Simulation summary

PBEsol+DMFT predicts that tetragonal Fe₂Pt₂PdNi (#99) has a largest lasting moment of a d shell in the paramagnet of 2.671 μB and a largest instantaneous moment of a d shell of 2.865 μB. PBEsol+DMFT predicts that orthorhombic ZrTiAs₂Se₂ (#44) has a largest lasting moment of a d shell in the paramagnet of 0.079 μB, a largest instantaneous moment of a d shell of 1.563 μB and a mass enhancement of the quasiparticles of 1.051. PBEsol+DMFT gives cubic LuCu₆Se₈ (#225) a largest lasting moment of a d shell in the paramagnet of 0.010 μB, a largest instantaneous moment of a d shell of 0.437 μB and a mass enhancement of the quasiparticles of 1.007. PBEsol+DMFT gives tetragonal CoCuSn (#107) (under 8 GPa pressure) a largest lasting moment of a d shell in the paramagnet of 0.435 μB, a largest instantaneous moment of a d shell of 1.381 μB and a mass enhancement of the quasiparticles of 1.814. PBEsol+DMFT predicts that tetragonal V₇Ru (#139) ([001] axis strained by -4.5%, remaining dimensions unchanged) has a largest lasting moment of a d shell in the paramagnet of 0.264 μB, a largest instantaneous moment of a d shell of 1.886 μB and a mass enhancement of the quasiparticles of 1.248. PBEsol+DMFT predicts that FeN (I4/mmm) has a largest lasting moment of a d shell in the paramagnet of 2.119 μB and a largest instantaneous moment of a d shell of 2.616 μB. PBEsol+DMFT gives tetragonal Ag₂Cu₂O₃ (#141) a largest lasting moment of a d shell in the paramagnet of 0.827 μB and a largest instantaneous moment of a d shell of 0.939 μB. PBEsol+DMFT gives Ba3Mn2O5 (Immm) (on the lattice of Ba3Cu2O5) a largest lasting moment of a d shell in the paramagnet of 4.693 μB and a largest instantaneous moment of a d shell of 4.726 μB. PBEsol+DMFT predicts that trigonal SrCuTeO₆ (#163) (biaxially strained by +0.8% in the (0001) plane) has a largest lasting moment of a d shell in the paramagnet of 0.270 μB, a largest instantaneous moment of a d shell of 0.981 μB and a mass enhancement of the quasiparticles of 1.277. PBEsol+DMFT gives BaVCoP2 (I-4m2) (on the lattice of SrVCoP2) a largest lasting moment of a d shell in the paramagnet of 0.535 μB, a largest instantaneous moment of a d shell of 1.931 μB and a mass enhancement of the quasiparticles of 1.489. PBEsol+DMFT gives orthorhombic ZrMnPt₂ (#47) (biaxially strained by +0.5% in the (001) plane) (remark: not the ground state) a largest lasting moment of a d shell in the paramagnet of 3.023 μB and a largest instantaneous moment of a d shell of 3.306 μB. PBEsol+DMFT gives trigonal BaScRhO₆ (#163) a largest lasting moment of a d shell in the paramagnet of 0.630 μB and a largest instantaneous moment of a d shell of 1.663 μB.